According to r²SCAN+rVV10, one H2 molecule on free-standing graphene with a divacancy whose 4 rim atoms are replaced by N (in its physisorption well) (remark: the molecule can also react with the sheet) has a H-H bond length in the molecule of 0.748 Å, a largest sheet-atom displacement of 0.01 angstrom and a magnetic moment from the integrated net spin density of 0.00 Bohr magnetons.